Task: estimate the PBEsol result for ordered In0.5Ga0.5N (space group P-4m2) (under uniaxial strain of +1% in the [110] direction).
Answer: a-axis lattice constant 3.350 Å, lattice constant c 4.769 Å, D_calc 6.596 g/cm³, average nearest-neighbour interatomic distance 2.018 Å, min. N–1NN distance 1.976 Å and longest center-to-vertex distance in the N coordination polyhedron 2.142 Å